Calculated properties

We ran r2SCAN meta-GGA on ordered Ta$_{0.7}$Nb$_{0.3}$ (space group #11) and found that its nearest-neighbour Ta–Nb distance is 2.84 Å and its nearest-neighbour Ta–Ta distance is 2.85 Å. We ran r2SCAN meta-GGA on Ti$_{3}$P (space group #82) and found that its nearest-neighbour Ti–P distance is 2.49 Å. When Li$_{2}$Cr$_{3}$WO$_{8}$ (space group #9) is calculated with r²SCAN+U, the nearest-neighbour Li–O distance is 1.75 Å, the nearest-neighbour W–O distance is 1.90 Å and the nearest-neighbour Cr–O distance is 1.94 Å. We ran r²SCAN+rVV10 on CoMnSe2 (space group P-4m2) and found that its nearest-neighbour Co–Se distance is 2.47 Å and its nearest-neighbour Mn–Se distance is 2.47 Å.